{"compound": "ScAgGa", "space_group": "No. 187", "system": "under uniaxial strain of +0.75% in the [1-100] direction", "method": "HISS", "theoretical band gap [eV]": 0.00}